Computed values

the gas-phase reaction BF3(SMe2) → BF3 + Me2S
functional: a collision-limit estimate on PBE0-D3(BJ)
remark: not checked against measurements
log10 of an upper bound on the high-pressure rate constant in s⁻¹ (200 °C): 12.6

the reaction W((CH3)3CN)2(N(CH3)2)2* + O* → W((CH3)3CN)2(CH3NCH2)(N(CH3)2)* + OH* on W(110)
functional: RPBE//rev-vdW-DF2
remark: this method puts whole depositions too far uphill
reaction energy (each species adsorbed separately): 0.26 eV

diamond cubic Si in Fd-3m, cubic, Nb_Si
functional: r2SCAN with HSE06 band edges
remark: less sure for a partly filled d or f shell
transition level above valence band (+1/0): 0.42 eV
transition level below conduction band (+1/0): 0.72 eV
transition level above valence band (0/-1): 0.71 eV
transition level below conduction band (0/-1): 0.43 eV
measured: Si (Fd-3m): defect level below the conduction band 0.62 eV (for Nb, donor, Nb implanted, junction space-charge techniques), defect level below the conduction band 0.28 eV (for Nb, acceptor, Nb implanted, junction space-charge techniques)

ClF3/α-quartz SiO2(0001), geminal silanol density 9.7 nm⁻², coverage 0.70 per nm², intact
functional: r2SCAN+rVV10
net Bader charge on the adsorbate: -0.11 e
vacuum level shift on adsorption: 0.19 eV